compound; space group; method; result
Ca3 Ga3 Zn1; No. 12; r2SCAN; "shortest Ga–Ga bond length 2.55 Å; shortest Zn–Ga bond length 2.58 Å; shortest Ca–Ga bond length 3.11 Å"
Ag3 F6 Ni1; No. 14; r²SCAN+U; "average net Bader charge per Ag atom 0.94 e; average net Bader charge per Ni atom 1.51 e; average net Bader charge per F atom -0.72 e"
Cu1 F6 Sr2; No. 139; r2SCAN; electron band mass 5.80 m_0
Hf2Ti3Sn; Fmmm; r2SCAN; "n(Sn 5p) per atom summed over filled states 3.2; Sn 5p-band center vs. EF (occupied states) -3.23 eV"
Gd2(C2O4)(HPO3)2·4H2O; P-1; r²SCAN shifted to the HSE06 gap; "n (λ = 589 nm, E at 47° to b) 1.57; n (λ = 589 nm, E at 43° to b) 1.63; n at 589 nm along the indicatrix axis 37° from the crystallographic c axis 1.67"
Bi4 Rh1; No. 230; r²SCAN+rVV10; density of electronic states at εF 0.27 per eV per atom
Br2 Cl4 Se1 Tl2; No. 87; r²SCAN+rVV10 shifted to the HSE06 gap; "energy at which direct absorption first reaches 1 per micrometre 2.97 eV; theoretical excess of the optical onset over the energy gap 0.33 eV; energy at which direct absorption first reaches 10 per micrometre 3.06 eV; optical absorption coefficient for vertical transitions at a wavelength of 589 nm 0.00 per μm; limiting efficiency of a 0.5-micrometre-thick solar cell based on the direct absorption spectrum 4.3 %"
Bi2 Br1 O4 Pr1; No. 123; r2SCAN; "n(O 2p) per atom summed over filled states 4.9; O 2p-band center vs. VBM (occupied states) -2.11 eV; n(Br 4p) per atom summed over filled states 5.6; Br 4p-band center vs. VBM (occupied states) -1.49 eV"
C₁₃H₁₄N₂; No. 2; r²SCAN+rVV10; "shortest H–N bond length 1.03 Å; shortest C–H bond length 1.08 Å; shortest C–N bond length 1.33 Å; shortest C–C bond length 1.38 Å"
C7H5CdN3S2; P21/c; r²SCAN+rVV10; "theoretical slope of the minimum direct gap vs. ln(V/V0) 1.31 eV; K 14.5 GPa"
Hf2 N1 Pt1 Ti1; No. 123; r2SCAN; "perceptual lightness L* 74; a* value 2; color parameter b* 0.00; C*ab 2"
Au8Zn; I4/mmm; r2SCAN; "intraband plasma frequency 7.62 eV; vF,rms 11.4 ×10⁵ m/s; bulk resistivity × electron mean free path 10.2 ×10⁻¹⁶ Ω m²; minimum plasma energy ħω_p 7.55 eV; maximum plasma frequency 7.65 eV; ρ0λ along the best axis 10.1 ×10⁻¹⁶ Ω m²"
Au3 Pt3 Te8; No. 166; r²SCAN+rVV10; mean ε2 over 800–2500 nm (interband only, no Drude term) 28
Ca1 Cd5 Cl12; No. 12; r²SCAN+rVV10; "shortest Cd–Cl bond length 2.64 Å; shortest Ca–Cl bond length 2.73 Å"
Hf2 In1 Zn2; No. 127; r2SCAN; "unscreened Drude plasma frequency ħω_p 2.95 eV; lowest bare plasma energy over all polarisations 2.51 eV; lowest-energy plasmon 15.08 eV; solar absorptance αs (opaque) 44 %; luminous transmittance of a 10 nm thick film 23 %; hyperbolic spectral bandwidth Δ(ħω) 0.00 eV"
LaY2Se3; Immm; r²SCAN+rVV10; "perceptual lightness L* 72; a* value 3; color parameter b* 39; C*ab 39"